Simulation summary

We ran r²SCAN on an O atom (bonded to 2 In and 2 Zn; 3.20 Å from the defect) at an O vacancy (charge +2; the missing O was bonded to 1 In and 2 Ga; nearest metals Ga at 2.1 Å, In at 2.2 Å, Ga at 2.4 Å, Zn at 3.0 Å and Ga at 3.0 Å) in melt-quenched amorphous InGaZnO₄ (quench rate 270 K/ps) (remark: not checked against measurements; a learned potential made the glass; includes a lasting rearrangement of the glass; without the cell's charged background, about 0.2 eV higher per unit of positive charge; with the core hole its sign may differ) and found that its initial-state chemical shift of the O 1s binding energy from its mean in the defect-free film is -0.05 eV and its initial-state O 1s core-level binding energy shift relative to the same atom in the defect-free structure is -0.09 eV.
When the gas-phase dissociative ionization e⁻ + Ti(NH2)(NMe2)2 → Ti(NMe2)2 + NH2⁺ + 2 e⁻ is calculated with B2GP-PLYP-D3(BJ)//ωB97X-D3(BJ) (remark: not checked against measurements), the thermochemical reaction threshold ΔE(0 K) is 15.22 eV.
We ran ωB97M-V/SMD//B3LYP-D4 on the aqueous cleavage of the Si-O bond of SiF-O at a corner of the cage Si4O6, whose other corners bear H (a cluster model of SiO2) by HF (3 additional explicit water molecules, 1 M etchant, associative mechanism) (remark: this method missed its lab check; the change with temperature is unreliable) and found that its free energy of activation ΔG_act (80 °C, max. rise from reactants or any prior minimum) is 47.0 kJ mol⁻¹ and its decadic logarithm of the Eyring–Polanyi rate per bond in s⁻¹ at 80 °C with etchant at 1 mol dm⁻³ is 5.9.
When substitutional Hf (Hf_Co) in the off-centre configuration in cubic CoSi₂ (Fm3̄m) is calculated with GGA-PBEsol (remark: not checked against measurements), the relative formation energy of Hf (most stable site = 0) under extreme Co-rich conditions, at which a native defect forms at no energy cost is 1.85 eV, the relative formation energy of Hf (most stable site = 0) under extreme Si-rich conditions, at which a native defect forms at no energy cost is 1.00 eV and the E_f − E_f,min for Hf sites at mid-range chemical potentials is 1.42 eV.
We ran B2GP-PLYP-D3(BJ)//ωB97X-D3(BJ) on the gas-phase dissociative electron attachment e⁻ + Nb(NtBu)(OH) → Nb(NtBu)⁻ + OH (remark: not checked against measurements; a ground state's spin is unsure; spin-contaminated) and found that its thermochemical reaction threshold ΔE(0 K) is 4.13 eV.
When the ligand transfer F* + Hhfac → hfac* + HF, which hands hfac to a top Al atom (originally bonded to 2 O and 2 F) on non-crystalline Al₂O₃ with 7.2 F atoms per square nanometre (1.11 nm² surface cell) is calculated with HSE06-D3(BJ)//r²SCAN+rVV10 (remark: r2SCAN+rVV10 missed its lab check on barriers; a lower path may exist; one patch of a glass that a learned potential made; the barrier may be largely the molecule's release from another site; the surface is metastable, as it has a lower form), the energy barrier from the adsorbed state is 1.22 eV, the energy of the TS referenced to the separated reactants is -0.05 eV and the reverse barrier height referenced to the adsorbed products is 0.49 eV.
When α-cristobalite SiO₂(101) with a single-silanol density of 4.9 nm⁻², after 3.7 nm⁻² of OH were swapped for F (1.63 nm² surface cell) is calculated with HSE06//r²SCAN+rVV10, the vacuum potential energy step change from the unmodified surface, relative to the deep-slab potential is 0.70 eV.
We ran harmonic transition-state theory on RPBE//rev-vdW-DF2 on H loss from CH₃OH* to give CH₂OH* and H* on the Si-terminated (101̄1) facet of hexagonal-phase MoSi₂ and found that its log₁₀ of the forward rate constant kf (s⁻¹) at 200 °C is -3.5, its log₁₀ of the forward rate constant kf (s⁻¹) at 300 °C is -0.8, its log₁₀ of the forward rate constant kf (s⁻¹) at 400 °C is 1.0 and its log10 of the reaction probability per incident gas molecule at 300 °C is -17.4.
When MeNH2 adsorbed on bare NiSi(010), in the setting Pnma, whose b is the shortest axis (coverage 0.89 per nm², intact) is calculated with vdW-DF2 (remark: the thin slab distorts; the surface is metastable, as it has a lower form), the shortest N(adsorbate)-Si(surface) bond length is 2.02 Å.
When gaseous ZnEtPh⁻ (doublet, anion of: ethyl(phenyl)zinc) is calculated with ωB97X-D3(BJ) (remark: the ion is at best metastable), the shortest central atom–ligand distance d(Zn–C) is 2.036 Å, the center-to-ligand d_max(Zn–C) is 2.041 Å and the C–Zn–C angle is 124 °.
When interstitial N in TiAl (P4/mmm) (under 1 bar of N2, if no compound forms) is calculated with r²SCAN+rVV10 on rescaled r²SCAN geometries (remark: not checked against measurements; run without spin, though r2SCAN would give the crystal moments; beyond the dilute limit, so only a formal value), the log₁₀ ceq (dissolved N atoms per host atom, T = 100 °C) is 28.1, the log₁₀ ceq (dissolved N atoms per host atom, T = 400 °C) is 13.4 and the log₁₀ ceq (dissolved N atoms per host atom, T = 800 °C) is 6.7.
We ran transition-state theory on r²SCAN+rVV10 on the reaction Hf(NMe2)4 → HfC8H24N4(H)* (in which the surface's O-H bond parts, with what it took from the surface in brackets; Hf(NMe2)4 = tetrakis(dimethylamido)hafnium) at a full inhibitor layer of trimethoxy(propyl)silane (bound by Si(nPr)(OMe)3 + H* → SiC5H13O2* + CH4O; 2.5 per nm²) on amorphous HfO2 with 6.7 OH per nm² (1.19 nm² cell, gas at 10 Pa) (remark: not checked against measurements; an unconfirmed saddle; one patch of a glass that a learned potential made; the product can fall back, so it assumes a further step that takes 1 s; with estimated vibrations) and found that its log10 of the net rate per site in s⁻¹ at 150 °C, ignoring competing reactions is -21.9, its log10 of the net rate per site in s⁻¹ at 250 °C, ignoring competing reactions is -21.7 and its log10 of the net rate per site in s⁻¹ at 350 °C, ignoring competing reactions is -21.6.
We ran r²SCAN on a random hcp Ru0.917Al0.083 alloy (remark: this method probably overstates the magnetism) and found that its unit-cell edge length a is 2.701 Å, its lattice constant c is 4.288 Å, its average Al-Al bond length is 2.735 Å, its average Al-Ru bond length is 2.688 Å and its average Ru-Ru bond length is 2.674 Å.
We ran one-shot HSE06 on r²SCAN+rVV10 orbitals and geometries on a free-standing (110) slab of monoclinic (P21/c) ZrO₂ with 8 cation layers (with 3 NH in place of 3 O per face in a 39 Å² surface unit cell) (remark: not checked against measurements; sensitive to the arrangement of H; the k-mesh can miss a band edge) and found that its electron affinity measured from the bulk EC to the mean of the two surface vacuum levels is 0.84 eV.
When fcc Ir (Fm-3m) (r2SCAN structure) is calculated with HSE, the ballistic-limit conductance per cross-sectional area, current crossing the (001) plane is 1.93 ×10¹⁵ S/m², the ballistic-limit conductance per cross-sectional area, current crossing the (110) plane is 1.92 ×10¹⁵ S/m² and the ballistic-limit conductance per cross-sectional area, current crossing the (111) plane is 1.79 ×10¹⁵ S/m².
We ran optB88-vdW//rev-vdW-DF2 on the decomposition of adsorbed Al(CH₃CH(CH₂)CH₃)F to surface-bound Al(CH₃CH(CH₂)CH₃) and an adsorbed fluorine atom on the Al/Ni-terminated (110) surface of NiAl (remark: the same calculation in rev-vdW-DF2 missed its lab check; the top lies below the separated reactants or products) and found that its activation energy from the adsorbed reactant is 0.67 eV.